formula, theory, computed direct band gap [eV], experiment
calcite-type FeBO3, r²SCANh, 3.13, -
CdTe, B3LYP, 1.49, band gap 1.5 eV (bulk)